Computed values

Compound; Space group; Case; Method; Computed energy gap [eV]; expt.
Al7Ni3Pt2Co2; P4/mmm; -; DFT (LDA); 0.00; -
beta-SnS; Cmcm; +2% biaxial strain in the (001) plane; GW (G0W0 from r2SCAN); 0.81; unstrained SnS (orthorhombic, Pnma): band gap 1.08 eV (single crystal, 300 K, indirect, optical absorption)
C12H24N2S2; P-1; at 1.5 gigapascals; GW (G0W0 from r2SCAN); 4.28; -
chalcopyrite cadmium silicon phosphide; -; -; RS-DDH; 1.94; band gap 2.2 eV
PtTi2SiGe; I4/m; -; HSEsol; 0.00; -
monoclinic aluminium niobate; C2/m; uniaxial strain ε = -0.75% along [010]; DFT (r2SCAN); 4.07; -
PdO2F5; P1; uniaxial strain ε = +2.4% along [001]; mBEEF; 0.00; -
Cu5Ir2; R-3m; cell parameters taken from Co2Cu5; DFT (LDA); 0.00; -
Pd2CoTi3Ge3; Amm2; -; DFT (r2SCAN); 0.00; -
Ni2Ce3B2N3; I4/mmm; (001) in-plane biaxial strain of +1%; HISS; 0.00; -
Al4CoRh2Ag; R-3m; -; hybrid DFT (HSE06); 0.00; -
TiNb8; I4/mmm; (100) in-plane biaxial strain of -3.6%; hybrid DFT (HSE06); 0.00; -
In6Co; P4/mmm; -; DFT (r2SCAN); 0.00; -
GaZn2AuCa; I4mm; -; rev-vdW-DF2; 0.00; -
Cr4N3; I4/mmm; -; PBEsol+DMFT; 0.00; -
PtCo4Si5; P4/m; -; PBEsol+SOC; 0.00; -